{"compound": "isolated Cu adatom on Cu(100) biaxially compressed by 3%", "method": "r2SCAN+rVV10", "shortest distance to an Cu atom at the most stable adsorption site [Å]": 2.39, "height above the topmost atom of the clean surface at the most stable adsorption site [Å]": 1.66, "Bader charge in the most favourable adsorption site [e]": -0.01, "abs(μ_spin) on the adatom (Hirshfeld, lowest site) [Bohr magnetons]": 0.00}